Simulation summary

At the r2SCAN molecular dynamics level, a PKA on the N sublattice of gallium(III) nitride (space group P63mc, No. 186) (192-atom wurtzite supercell at 0 K, primary knock-on atom bound to 4 Ga, driven away from one of them approx. 3° off that bond line, 68° from aiming at a bonded neighbour, inclined 107° to the c axis, launch line offset 1.4 Å from the N atom 4.3 Å ahead) shows a greatest kinetic energy of any other atom (after a recoil of 11.9 eV) of 0.9 eV, a greatest kinetic energy of any other atom (after a recoil of 14.3 eV) of 1.5 eV, a greatest kinetic energy of any other atom (after a recoil of 15.7 eV) of 3.6 eV and a greatest kinetic energy of any other atom (after a recoil of 17.2 eV) of 1.2 eV.

At the DD-PBE0 on HSE06 geometries level, Si_{C}-B_{C} in carbon (space group Fd-3m, No. 227) (charge 0, spin 1/2, about C3v symmetry, nucleus: B with 3 C at 1.54 Å and 1 Si at 1.83 Å, part of the defect and with the most spin) shows an isotropic ¹¹B hyperfine coupling a of 22.3 MHz, an axial ¹¹B hyperfine coupling b (A∥ = a + 2b) of 27.7 MHz, a quadrupole coupling eQVzz/h of ¹¹B of 1.68 MHz and a net spin on the atom (in its Voronoi cell) of 0.301 electrons.